Computed values

1. C4 Mo1 Ti1 V2 in P3m1: DFT-r2SCAN modulus of rigidity 200 GPa, E-modulus 495 GPa
2. As1 Si1 Ta1 in P4/nmm: DFT-PBE modulus of rigidity 103.3 GPa, E-modulus 255 GPa
3. Au8 Ca1 in P3̄1m: DFT-r2SCAN modulus of rigidity 16 GPa, E-modulus 46 GPa
4. Ni3Pd3Si2B in P-62m: DFT-r2SCAN modulus of rigidity 66.3 GPa, E-modulus 181 GPa
5. Mn2 Sb2 Sr1 in P3̄m1: DFT-r2SCAN modulus of rigidity 27 GPa, E-modulus 67 GPa
6. cubic Laves phase ScAl₂: DFT-r2SCAN modulus of rigidity 79 GPa, E-modulus 186 GPa
7. Ag2 In1 Mg1 in Fm3̄m: DFT-r2SCAN modulus of rigidity 26 GPa, E-modulus 70 GPa
8. CsCl-type GdAg in Pm-3m: DFT-r2SCAN modulus of rigidity 28 GPa, E-modulus 74 GPa
9. NiAl2CrO6 in P1: r²SCAN+U modulus of rigidity 125.9 GPa, E-modulus 319 GPa
10. Rb5Nb4VO15 in P4: r²SCAN+rVV10 modulus of rigidity 27 GPa, E-modulus 70 GPa
11. NaZnBi in P63mc: DFT-r2SCAN modulus of rigidity 25 GPa, E-modulus 62 GPa
12. Al1 K1 O6 Pt2 in P3̄1m: r²SCAN+rVV10 modulus of rigidity 33 GPa, E-modulus 85 GPa
13. H1 Zr2 in P3̄m1: DFT-r2SCAN modulus of rigidity 27 GPa, E-modulus 74 GPa
14. GdYb2Mg2 in I4/mmm: DFT-PBE modulus of rigidity 18 GPa, E-modulus 44 GPa
15. CsTl2F6 in Fm-3m, no spin: DFT-r2SCAN modulus of rigidity 24 GPa, E-modulus 63 GPa
16. Au1 Tl1 Y1 in P6̄2m: DFT-r2SCAN modulus of rigidity 37 GPa, E-modulus 98 GPa